DFT results

1. Mo2CuAl5 intermetallic (P4/mmm), B_i⁰ defect, 32-atom simulation cell: DFT-PBEsol largest shift of a host atom 0.148 Å
2. Li4PbSe2I2 (P4/mmm), neutral Pb-on-I antisite (8-fold site), 36-atom cell: DFT-PBE theoretical widest gap near the Fermi level 0.239 eV, theoretical gap between filled and empty levels 0.000 eV
3. Cd3S2Se (Cm), neutral Cd vacancy (site 5 of 6), 36-atom cell: HSE03 theoretical widest gap near the Fermi level 1.616 eV, theoretical gap between filled and empty levels 0.000 eV, net spin moment of the cell 2 μB, largest spin moment on one atom 0.199 μB
4. rock-salt TiN (Fm-3m), (110) surface, 5.9 Å film: DFT (LDA) (remark: doubtful: it includes the strain energy of another functional's geometry) surface energy 3.29 J/m2